{"formula": "Mg3GaN3", "sg": "C2/m", "xc": "AFQMC on cohesion (against r²SCAN)", "AFQMC correction to the cohesive energy [eV per atom]": -0.01}
{"formula": "NaLiO2", "sg": "Cmme", "xc": "AFQMC on cohesion (against r²SCAN)", "AFQMC correction to the cohesive energy [eV per atom]": 0.02}
{"formula": "ZnBe3O4", "sg": "I-42m", "xc": "AFQMC on cohesion (against r²SCAN)", "AFQMC correction to the cohesive energy [eV per atom]": -0.09}
{"formula": "InAl3N4", "sg": "Cm", "xc": "AFQMC on cohesion (against r²SCAN)", "AFQMC correction to the cohesive energy [eV per atom]": 0.07}
{"formula": "Li4MoO5", "sg": "P-1", "xc": "AFQMC on cohesion (against r²SCAN)", "AFQMC correction to the cohesive energy [eV per atom]": 0.02}
{"formula": "Cu2GaBS4", "sg": "I-42m", "xc": "AFQMC on cohesion (against r²SCAN+rVV10)", "AFQMC correction to the cohesive energy [eV per atom]": -0.16}
{"formula": "LiBe4N3", "sg": "P2_1", "xc": "AFQMC on cohesion (against r²SCAN)", "AFQMC correction to the cohesive energy [eV per atom]": -0.13}
{"formula": "BaCd2(AsO4)2", "sg": "R-3", "xc": "AFQMC on cohesion (against r²SCAN)", "AFQMC correction to the cohesive energy [eV per atom]": 0.01}
{"formula": "zinc-blende BP", "xc": "AFQMC on cohesion (against r²SCAN)", "AFQMC correction to the cohesive energy [eV per atom]": -0.01}
{"formula": "K2Mg3SiAs4", "sg": "C222", "xc": "AFQMC on cohesion (against r²SCAN+rVV10)", "AFQMC correction to the cohesive energy [eV per atom]": -0.17}
{"formula": "Be2AlO2N", "sg": "R3m", "xc": "AFQMC on cohesion (against r²SCAN)", "AFQMC correction to the cohesive energy [eV per atom]": -0.08}
{"formula": "NaLiS", "sg": "P-62m", "xc": "AFQMC on cohesion (against r²SCAN+rVV10)", "AFQMC correction to the cohesive energy [eV per atom]": 0.00}